Simulation summary

Within r²SCAN+rVV10, the reaction Ru(cymene)(chd) → Ru(chd)* + cymene* (Ru(cymene)(chd) = (1,3-cyclohexadiene)(p-cymene)ruthenium) at a full inhibitor layer of butanethiol (bound by BuSH → C4H9S* + ½ H2; 5.6 per nm²), less one molecule per cell, on bare TiN(100) (1.78 nm² cell) (remark: not checked against measurements; a surface atom is drawn up, over an unknown barrier; from a constrained structure, not a true saddle; its electronic state is in doubt; the reference layer relaxed to a lower form) is found to have a ΔE‡ relative to the separated reactants of 5.96 eV, a barrier height measured from the adsorbed state of 6.64 eV and an E_TS(inhibited) − E_TS(uninhibited), each at its best site of 6.14 eV.
The reaction Hf(NMe2)4 → HfC8H24N4(H)* (in which the surface's O-H bond parts, with what it took from the surface in brackets; Hf(NMe2)4 = tetrakis(dimethylamido)hafnium) at a full inhibitor layer of benzoic acid (bound by PhCOOH + OH* → C7H5O2* + H2O; 5.0 per nm²) on amorphous HfO2 with 6.7 OH per nm² (1.19 nm² cell) was studied in HSE06-D3(BJ)//r²SCAN+rVV10 (remark: not checked against measurements; a surface atom is drawn up, over an unknown barrier; from a constrained structure, not a true saddle; one patch of a glass that a learned potential made), where its ΔE‡ relative to the separated reactants equals 3.29 eV and its barrier height measured from the adsorbed state equals 4.08 eV.
The reaction [C6H5O]* + Hf(NMe2)4 → NMe2* + [C6H5O]Hf(NMe2)3* (Hf(NMe2)4 = tetrakis(dimethylamido)hafnium) at a full inhibitor layer of phenol (bound by phenol → C6H5O* + ½ H2; 2.5 per nm²) on bare Ru(0001) slab (1.57 nm² cell) was studied in r²SCAN+rVV10 (remark: not checked against measurements; an unconfirmed saddle), where its ΔE‡ relative to the separated reactants equals 0.65 eV and its barrier height measured from the adsorbed state equals 1.58 eV.
The reaction Hf(NMe2)4 → Hf(NMe2)3* + NMe2* (Hf(NMe2)4 = tetrakis(dimethylamido)hafnium) at a full inhibitor layer of aniline (bound by aniline → C6H6N* + ½ H2; 2.7 per nm²), less one molecule per cell, on bare W(110) (1.48 nm² cell) was studied in optB88-vdW//r²SCAN+rVV10 (remark: not checked against measurements; from a constrained structure, not a true saddle), where its ΔE‡ relative to the separated reactants equals 0.34 eV, its barrier height measured from the adsorbed state equals 1.52 eV and its E_TS(inhibited) − E_TS(uninhibited), each at its best site equals 3.30 eV.
Within r²SCAN+rVV10, the reaction [C2H2N3]* + Ru(tmm)(CO)3 → [C2H2N3]Ru(tmm)(CO)2* + CO (Ru(tmm)(CO)3 = tricarbonyl(trimethylenemethane)ruthenium) at a full inhibitor layer of 1,2,4-triazole (bound by triazole → C2H2N3* + ½ H2; 5.4 per nm²) on bare Cu(111) slab (1.48 nm² cell) (remark: not checked against measurements; an unconfirmed saddle) is found to have a ΔE‡ relative to the separated reactants of 0.93 eV and a barrier height measured from the adsorbed state of 1.38 eV.
Within r²SCAN+rVV10, the reaction Mo(CO)6 → Mo(CO)5* + CO at a full inhibitor layer of (dimethylamino)dimethyl(octyl)silane (bound by SiMe2(nOct)(NMe2) + H* → SiC10H23* + C2H7N; 2.8 per nm²) on amorphous SiO2 surface bearing 4.1 OH groups per nm² (1.45 nm² cell) (remark: not checked against measurements; a higher saddle may lie on the way; an unconfirmed saddle; one patch of a glass that a learned potential made; the slab has a lower form) is found to have a ΔE‡ relative to the separated reactants of 2.09 eV, a barrier height measured from the adsorbed state of 2.85 eV and an E_TS(inhibited) − E_TS(uninhibited), each at its best site of 1.71 eV.